DFT-r2SCAN gives Mg5Ag4Zn2 [P-1] a states at the Fermi level of 0.26 per eV per atom.
DFT-r2SCAN gives Sc4RuZnGa2 [R-3m] a mean Bader charge (Sc) of 1.46 e, a mean Bader charge (Ru) of -1.95 e, a mean Bader charge (Zn) of -1.16 e and a mean Bader charge (Ga) of -1.36 e.
r2SCAN+rVV10 shifted to the HSE06 gap predicts that Mn2PtSe6 (manganese platinum selenide) [C2/m] has a computed onset above band gap of 0.45 eV, an onset of direct absorption at 10 per μm of 1.04 eV, a direct absorption at 589 nm of 50 per μm and an efficiency of an ideal solar cell 0.5 μm thick by direct absorption of 3.5 %.
r2SCAN+rVV10 predicts that La5Si2As2 [Cmce] has a band centre from the Fermi level (filled shells, As 4s) of -10.54 eV, an electrons per atom (filled shells, As 4p) of 3.7 and a band centre from the Fermi level (filled shells, As 4p) of -2.64 eV.
DFT-r2SCAN gives the In-Sn compound In3Sn [P4/mmm] a reflectance (450 nm) of 88 %, a reflectance (550 nm) of 87 %, a reflectance (633 nm) of 88 % and a reflectance (650 nm) of 88 %.
r2SCAN+rVV10 predicts that Rb5AmO4 (rubidium americium oxide) [Pmmn] has a volume of 24.9 Å³/atom.
r2SCAN+U gives Cu2CoO4 (copper cobalt oxide) [Fd-3m] a site moments (Cu) of 0.96 μB, a site moments (Co) of -2.28 μB and a site moments (O) of 0.40 μB.
DFT-r2SCAN predicts that the Y-Au-Zn compound Y6AuZn5 [Cmmm] has a states at the Fermi level per eV per atom of its element (Y 4d) of 1.09, a states at the Fermi level per eV per atom of its element (Au 5d) of 0.084 and a states at the Fermi level per eV per atom of its element (Zn 3d) of 0.017.
DFT-r2SCAN gives anti-CdI2-type Ti2O an interband ε2 (3 eV) of 13 and an interband ε2 (5 eV) of 6.4.
DFT-r2SCAN gives GdIr4B4 (gadolinium iridium boride) [P42/n] a nearest neighbours (B–B) of 1.85 Å, a nearest neighbours (Ir–B) of 2.08 Å and a nearest neighbours (Gd–B) of 2.88 Å.
DFT-r2SCAN gives the La-Sc-In compound LaSc5In4 [P4/mmm] a mean Bader basin volume (La) of 34.1 Å³, a mean Bader basin volume (Sc) of 15.2 Å³ and a mean Bader basin volume (In) of 32.1 Å³.
r2SCAN+U predicts that Tl4PuO5 (thallium plutonium oxide) [I4/m] has a mean Bader charge (Tl) of 0.71 e, a mean Bader charge (Pu) of 2.64 e and a mean Bader charge (O) of -1.09 e.
DFT-r2SCAN gives the Sc-Mg-Hf compound Sc4Mg2Hf [Cmmm] a volume of 24.3 Å³/atom.
r2SCAN+rVV10 gives SrGeI4 [C2/m] a mean electron mass of 0.44 m_e.
DFT-r2SCAN predicts that Sc6PTe5 [C2/m] has a volume of 24.6 Å³/atom.
r2SCAN+rVV10 shifted to the HSE06 gap gives Cu3TaTe2Se2 [Cmm2] a refractive index at 589 nm (along a) of 3.37, a refractive index at 589 nm (along b) of 3.19 and a refractive index at 589 nm (along c) of 3.22.
r2SCAN+U gives Cs2Cu3CoF12 (cesium copper cobalt fluoride) [C2/m] a nearest neighbours (Co–F) of 1.84 Å, a nearest neighbours (Cu–F) of 1.90 Å and a nearest neighbours (Cs–F) of 3.02 Å.
DFT-HSE06 gives Cu4O(SeO3)3 [P-1] a sizes of the largest moments within atomic spheres (Cu) of 0.75 μB and a sizes of the largest moments within atomic spheres (O) of 0.17 μB.
r2SCAN+rVV10 predicts that CsNaAsH [P3m1] has a distance to the next valence band of 0.00 eV.
DFT-r2SCAN gives the Mg-Au-In compound Mg3Au2In [P4/mmm] a resistivity times mean free path along worst axis of 10.2 ×10⁻¹⁶ Ω m².
r2SCAN+U+rVV10 predicts that Tl3In3VBr8 (thallium indium vanadium bromide) [R-3m] has an energy above hull of 78 meV/atom, a density of 4.99 g/cm³ and a formation energy with spin-orbit coupling of -0.807 eV/atom.
r2SCAN+rVV10 predicts that RbScGeS3 [P21/m] has an electrons per atom (filled shells, Rb 4p) of 6.0, a band centre from the valence band top (filled shells, Rb 4p) of -11.37 eV, an electrons per atom (filled shells, Sc 3d) of 1.6, an electrons per atom (filled shells, Ge 4s) of 1.6, a band centre from the valence band top (filled shells, Ge 4s) of -7.58 eV and an electrons per atom (filled shells, Ge 4p) of 2.2.
DFT-r2SCAN gives Ti2Fe2Ir2ZnAl [P-4m2] a bulk modulus of 191 GPa.
DFT-r2SCAN gives Sr4RuNbO8 (strontium ruthenium niobium oxide) [Cmmm] a mean Bader charge (Sr) of 1.60 e, a mean Bader charge (Ru) of 1.57 e, a mean Bader charge (Nb) of 2.75 e and a mean Bader charge (O) of -1.34 e.